vdW-DF3-opt1 run on (010) CoPS surface in P2_1/c, slab thickness = 13.4 Å (remark: doubtful: it includes the strain energy of another functional's geometry) finished: surface energy = 1.78 J/m²
PBEsol run on (010) Y2Cr2C3 surface in C2/m, slab thickness = 6.7 Å finished: theoretical band gap = 0.00 eV
LDA run on WAlO4 in P21/c, (010) surface, 9.0 Å film (remark: doubtful: it includes the strain energy of another functional's geometry) finished: surface energy = 1.63 J/m²
PBEsol run on BaIr2In5 in Immm finished: elastic Debye temperature = 199.0 K
HSE06 run on (110) L21 GdCu2In surface, slab thickness = 9.3 Å (remark: doubtful: it includes the strain energy of another functional's geometry) finished: surface energy = 1.23 J/m²
MACE-MPA-0 (machine-learned potential) run on ZrNi2Si2 in I4/mmm, Fe at the Ni position, site fraction 1/10 finished: substitution energy = 0.42 eV
HISS run on (001) orthorhombic CaPbO3 surface, slab thickness = 11.3 Å finished: theoretical smallest direct gap = 2.079 eV
r2SCAN run on Ca3Pd2 in R-3 finished: lattice constant a = 8.922 Å, lattice constant c = 16.88 Å [measured: a = 8.939, c = 16.9 Å (hR45)]
r2SCAN+D3(BJ) run on In2Ga2BAs5 in R3m, (11-20) surface, 6.0 Å film finished: ionization potential = 4.79 eV
r2SCAN run on Pd2CuIn in P4/mmm finished: lattice constant a = 4.061 Å, lattice constant c = 3.696 Å
MACE-MPA-0 (machine-learned potential) run on Ba2VS4 in I4/mmm finished: bulk modulus = 58 GPa
HSEsol run on ScOsGe in P-62m, (10-10) surface, 6.0 Å film finished: theoretical band gap = 0.00 eV
r2SCAN run on WPd2Ag in P4/mmm finished: density of states within about 0.2 eV of the Fermi level = 0.458 states/eV per atom, mean Fermi velocity = 5.839 10⁵ m/s
vdW-DF2 run on (10-10) Ti2TaRu6Al3 surface in P-3m1, slab thickness = 11.1 Å (remark: doubtful: it includes the strain energy of another functional's geometry) finished: surface energy = 2.07 J/m²
MACE-MPA-0 (machine-learned potential) run on ScZrTiAl in P4/nmm finished: lowest optical phonon at the zone centre (negative if imaginary) = 112.8 cm⁻¹
PBEsol run on SrMg11Pt in C2/m, Ba at the Sr position, site fraction 1/4 finished: density of states within about 0.4 eV of the Fermi level = 0.501 states/eV per atom
vdW-DF3-opt2 run on (101) AgBiF4 surface in P4/mmm, slab thickness = 9.8 Å finished: theoretical smallest direct gap = 2.276 eV
PBEsol run on (110) Cu2SnS2Se surface in Cmc2_1, slab thickness = 17.3 Å finished: ionization potential = 4.87 eV
HSE06 run on ordered Cd0.5Hg0.5S in I-42d, Zn at the Cd position, site fraction 1/8 finished: theoretical widest gap near the Fermi level = 1.286 eV, theoretical gap between filled and empty levels = 1.286 eV
LDA run on AgIn5S4Se4 in P-42m, neutral In vacancy (next to 4 S), 28-atom cell (remark: doubtful) finished: net spin moment of the cell = 0.341 μB, largest spin moment on one atom = 0.114 μB
PBEsol run on LaIr4B4 in P4_2/n, neutral B vacancy, 36-atom host supercell (remark: doubtful: the cell isn't fully relaxed) finished: density of states within about 0.4 eV of the Fermi level = 0.369 states/eV per atom
LDA run on MnAsSeS3 in P-1 finished: density of states within about 0.4 eV of the Fermi level = 0.329 states/eV per atom, spin polarisation near the Fermi level = -30.31 %, largest spin moment on one atom = 2.442 μB
r2SCAN+rVV10 run on YAuO in P4/nmm, (100) surface, 7.6 Å film finished: surface energy = 1.25 J/m²
r2SCAN+D3(BJ) run on ordered Hf0.75Ti0.25S0.75Se1.25, atomically thin sheet finished: electron affinity = 5.41 eV